Simulation summary

[transition-state theory on optB88-vdW//r2SCAN+rVV10] bare Mo(110), reaction MoCl5 → MoCl4* + Cl* at a full inhibitor layer of bis(dimethylamino)dimethylsilane (bound by SiMe2(NMe2)2 → SiC6H17N2* + ½ H2; 2.0 per nm²), 1.54 nm² cell, gas at 10 Pa (remark: not checked against measurements; from a constrained structure, not a true saddle; the inhibitors move aside, over an unknown barrier; with estimated vibrations): log10 of the reactive sticking coefficient at 400 °C = 0.0